| Compound | Space group | Case | Method | Remark | Result |
|---|---|---|---|---|---|
| α-cristobalite SiO$_2$(101) surface with 2.4 OSi(CH3)3 and 2.4 OH groups per nm² | - | C atom (in a molecule with no bond to the surface; bonded to 2 H and 2 C) of intact adsorbed EtCOOH, surface coverage 0.61 nm⁻² | r2SCAN ΔSCF on r2SCAN+rVV10 geometries | not checked against measurements; one of several forms of this termination; at best metastable, as a reacted form is lower | core-level C 1s binding-energy shift (relative to C bonded to 2 H and 2 C in gaseous EtCOOH) -0.99 eV; initial-state part of the C 1s shift (relative to C bonded to 2 H and 2 C in gaseous EtCOOH) -0.10 eV; final-state (screening) part of the C 1s shift (relative to C bonded to 2 H and 2 C in gaseous EtCOOH) -0.89 eV |
| Zn4SeS3 | P-43m | interstitial Pt, an ordered alloy | G0W0@r2SCAN + r2SCAN relaxation energies | a lower state may be missing; spin-orbit coupling matters here, and is left out; less sure for a partly filled d or f shell; the host's gap may be too narrow; not converged with the cell's size; not checked against measurements | double donor level (+1/+2) above E$_v$ 0.64 eV; donor level (0/+1) above E$_v$ 0.95 eV |
| bare monoclinic ZrO2(001) | - | reacted acetylacetone (enol) (split into C5H7O2 (on Zr) and H (on O)), coverage 0.93 per nm² | r2SCAN on r2SCAN+rVV10 geometries | the surface is metastable, as it has a lower form; other products may be lower | E$_{vac}$(with adsorbate) − E$_{vac}$(without adsorbate) -1.19 eV |
| MgZn$_7$Se$_8$ | #216 | W$_{Zn}$, ordered alloy, Wyckoff position 4b, coordinated by 4 Se at an average distance of 2.47 Å | HSE06 hybrid DFT | - | highest stable charge state 2 e; lowest stable charge state 0.00 e |
| α-alumina | #167 | Ir$_{Al}$, charge -3, spin 1/2, about C1 symmetry, nucleus: Ir with 3 O at 1.98 to 2.25 Å, part of the defect and with the most spin | HSE06 hybrid DFT | transition-metal guests' couplings missed their lab check; this charge is never the stable one; much of the isotropic part may be the PAW potential's error; the PAW potential made test molecules' isotropic parts too large; the orbital term is left out, and may be large; the isotropic part lacks core polarization; in a test radical the isotropic part was over 25% off the all-electron value | isotropic ¹⁹³Ir hyperfine coupling a 269 MHz |
| amorphous Si3N4 with 4.3 NH2 and 4.3 NH per nm² | - | etch step (*N)2(*NH)Si(NH2) + HF(g) + H2O(g) → (*N)(*NH)SiF(NH2) + *NH + H2O(g) (HF breaking the Si-N back bond (to *N), with H2O as the proton's relay), at the Si that starts bonded to N at 1.71, N at 1.71, N at 1.81 and N at 1.85 Å, whose 1.81 Å bond breaks, 1.16 nm² cell | HSE06-D3(BJ)//r2SCAN+rVV10 | not checked against measurements; one patch of a glass that a learned potential made; one site of one small amorphous model; the surface is metastable, as it has a lower form | energy change on co-adsorbing the two unreacted molecules (negative means bound) -1.69 eV; net energy change from separated reactants to separated products at the best site located -2.14 eV |
| Ga$_3$AlP$_4$ | #215 | Pd$_{i}$, chemically ordered alloy | r2SCAN meta-GGA | - | Q$_{Bader}$(Pd), q = +1 -0.25 e; Q$_{Bader}$(Pd), q = 0 -0.32 e |
| amorphous Ga-Zn-O with Ga:Zn = 2:1 | - | O atom (bonded to 2 Ga and 1 Zn at 1.79 to 1.90 Å), defect-free, melt-quenched sample 4 | r2SCAN with semicore states | such values missed their lab check; a learned potential made the glass | C_Q(¹⁷O) 5.54 MHz |
| ZrSiO4 | I41/amd | F on O's site next to P on Si's site, charge -1, spin 1/2, about C1 symmetry, nucleus: Zr with 7 O at 2.14 to 2.33 Å and 1 F at 2.18 Å, with the most spin | HSE06 hybrid DFT | this charge is never the stable one | spin density integrated over the atom's Voronoi cell 0.383 electrons; spin-up minus spin-down s occupation in the atom's PAW sphere 0.032 electrons; d-orbital spin population in the atom's PAW sphere 0.290 electrons; f-orbital spin population in the atom's PAW sphere 0.001 electrons |
| amorphous In-Ga-O with In:Ga = 1:1 | - | random O atom, no defects | LAK with a full core hole on r2SCAN geometries | such values missed their lab check; a learned potential made the glass | site-averaged O K-edge XANES centroid for O coordinated by 4 In (3 sites, range 528–548 eV, broadening 1 eV, aligned to the experimental ZnO peak) 538.04 eV; O K-edge XAS centroid (528–548 eV, 1 eV broadening, calibrated to the measured ZnO peak), averaged over the 17 sites bonded to 1 In and 2 Ga 538.70 eV |
| β-gallium oxide | - | Ba$_{Ga}$, tetrahedrally coordinated Ga site, charge state -1, free-carrier scattering neglected, defect concentration 1 × 10²⁰ cm⁻³ | r2SCAN + T-matrix and Boltzmann transport | this method missed its lab check on dopants that give free carriers; the defect's scattering is probably a little low; the longest shear waves are probably too slow | average inverse phonon lifetime due to defects at 1 THz 4.1 ns⁻¹ |
| o-hafnium oxide | #29 | O$_{i}$-O$_{i}$ pair, charge +2, at a 3-fold site of O, C1 symmetry, local vibrational mode: the highest of 3, mainly a stretch of O-O | r2SCAN meta-GGA | its lab check passed, but had no case like this | harmonic wave-number shift on replacing ¹⁶O by ¹⁸O at a nearby O and at the O with the shortest nearest-neighbour distance of the defect's 3 -29.7 cm-1; change in harmonic vibrational wavenumber when one ¹⁶O located 1.46 Å from the defect's oxygen is replaced by ¹⁸O -22.9 cm-1 |
| α-AlF$_3$(01$\bar{1}$2), 5c site | - | ligand transfer F* + SiHCl(CH3)2 → H* + SiFCl(CH3)2, which hands H to a top Al atom (originally bonded to 5 F), 1.92 nm² supercell | r2SCAN+rVV10 | not checked against measurements | adsorption energy of the reactant in the initial state, negative when bound -1.08 eV; overall reaction energy, separated reactants to separated products 0.92 eV; reaction energy to the adsorbed products, referenced to the separated reactants, excluding desorption 0.91 eV |
| otherwise H-covered 3C-SiC(001)-2×1 | - | reaction H2O(g) → OH* + H* (dissociative adsorption) at the two atoms of one dimer (bare Si and bare Si), 1.52 nm² supercell | rev-vdW-DF2//r2SCAN+rVV10 | r2SCAN+rVV10 missed its lab check on barriers | ΔE‡ (from the adsorbed state) 0.35 eV; transition-state energy relative to the separated reactants -0.76 eV; backward reaction barrier 2.85 eV |
| (110) CuCl surface | - | reaction Cu* + Cl* + 2 SMe2(g) → Cu vacancy + CuCl(SMe2)2(g) at a top Cu atom (originally bonded to 3 Cl), 1.60 nm² supercell | rev-vdW-DF2//r2SCAN+rVV10 | not checked against measurements; the whole slab distorted, so it may not be the real surface | energy of the overall reaction per atom removed 0.16 eV |
| gas-phase reaction Co(Me-amd)2 → Co(Me-amd)(CH3) + CH3NCNCH3 | - | Me-amd: N,N'-dimethylacetamidinate | transition-state theory on r2SCAN-D4//PBE0-D3(BJ) with Lindemann falloff | the same calculation in ωB97M-V missed its lab check on main-group rates; the saddle lies below the separated products; a ground state's spin is unsure; a bond opens before this saddle, over an unknown barrier | common logarithm of an upper bound to k in s⁻¹ at 300 °C, N$_2$ bath gas at 100 Pa -5.1 |
| a free-standing (001) film of 6 cation layers cut from monoclinic (P21/c) HfO2 | - | 2×1 cell, bare, doped with 1 Y for Hf and 1 interstitial H per 53 Å² cell, dopants in the outermost cation layer | LDA on r2SCAN+rVV10 geometries | the same calculation in r2SCAN+rVV10 missed its lab check | Y segregation energy relative to the slab centre (negative if favourable) -1.876 eV per Y |
| adsorbate-free Ni (111) facet | - | surface Ni atom (bonded to 9 Ni, and to Ti of the adsorbate; level with the adsorbate-free surface's top heavy atom; one of 2 alike) beside the adsorbed product of the step Ti(NMe2)4 → Ti(NMe2)3* + NMe2*, surface coverage 1.20 nm⁻² | r2SCAN ΔSCF on r2SCAN+rVV10 geometries | its lab check passed, but had no case like this; the product may have lower forms; about the mean of a spin-split line | E$_B$(Ni 2p3/2) − E$_B$(substrate Ni 2p3/2) -0.25 eV; initial-state contribution to the Ni 2p3/2 core-level shift relative to the substrate peak -0.40 eV; Ni 2p3/2 XPS shift due to final-state effects, measured from the substrate's own peak 0.15 eV |
| Ru | P63/mmc | Cl-F pair (Cl off-centre on a vacant Ru site and F off-centre on a vacant Ru site), 96-site supercell, 2.58 Å apart, on lattice sites 2.71 Å apart, sharing no host neighbours, Cl beside 4 Ru, F beside 3 Ru | r2SCAN meta-GGA | - | minimum F-Ru distance 2.12 Å; displacement of F from the ideal lattice site 0.78 Å |
| anosovite-type tantalum(V) nitride | - | Pb$_{Ta}$, Wyckoff position 8f, coordinated by 6 N at 2.09 Å on average | r2SCAN meta-GGA | - | shortest Pb–N separation, defect charge +3 2.11 Å; displacement of Pb from the lattice site in charge state +3 1.73 Å; shortest Pb–N separation, defect charge -1 2.06 Å; displacement of Pb from the lattice site in charge state -1 0.14 Å; shortest Pb–N separation, defect charge -3 2.16 Å; displacement of Pb from the lattice site in charge state -3 0.28 Å |
| the reaction Pt(CH3)3(Cp)* → Pt(CH3)2(Cp)* + CH3* on Si-terminated PtSi(011) (axes b < a < c) precovered with 2.5 H per nm² | - | 1.58 nm² cell | RPBE//rev-vdW-DF2 | only an estimate, as no saddle converged; the reactant is unbound in this method, so this means little | transition-state energy relative to the adsorbed reactant 0.63 eV |
| fluorinated wurtzite ZnO(0001), with 5.6 bridging F per nm² | - | surface Zn atom (bonded to 3 O, and to Cl of the adsorbate; 1.1 Å below the adsorbate-free surface's top heavy atom; one of 3 alike) beside reacted SiMe3Cl (split into C3H9FSi (with F from the slab, with no bond to the surface) and Cl (on Zn)), coverage 0.92 per nm² | PBEsol ΔSCF on r2SCAN+rVV10 geometries | its lab check passed, but had no case like this; the slab has an unscreened polarization field; the slab's own field lowers the top's lines by roughly 0.2 eV against the substrate's; its calibration, in a metal, may not carry over; other products may be lower | Zn 2p3/2 binding energy (referenced to the vacuum level of the adsorbate-free surface, calibrated to one measured line) 1027.16 eV |
| rock-salt magnesium oxide | - | F$_{O}$-V$_{Mg}$ pair, charge +2, spin 3/2, about C2v symmetry, nucleus: O with 5 Mg at 2.14 to 2.25 Å, with the most spin, mean of 2 alike | PBEsol on HSE06 geometries | HSE06, which gave the structure, may spread the hole too far | a$_{iso}$(¹⁷O) -7.49 MHz; uniaxial hyperfine constant b of the oxygen-17 nucleus (A∥ = a + 2b) -21.5 MHz; electric quadrupole interaction constant eQV_zz/h of O-17 -7.45 MHz; spin density integrated over the atom's Voronoi cell 0.482 electrons |
| H-terminated Si(110) with an additional 9.6 H per nm² | - | recoil ejection of H from the surface, outermost H coordinated to 1 Si of the surface, one run after a 3.933 eV kick straight out along the normal, lateral cell area 1.25 nm², 0 K | r2SCAN molecular dynamics | - | highest force resisting the escape of H from the surface 3.07 eV/Å; upward displacement of the H atom at maximum force 0.53 Å; angle between the flight direction and the surface normal as the H comes clear 25 deg; in-plane E$_k$ of the H recoil as it escapes the surface 0.04 eV; slab kinetic energy as the H atom clears the surface 0.09 eV; maximum atomic displacement in the slab as the H atom clears the surface 0.39 Å |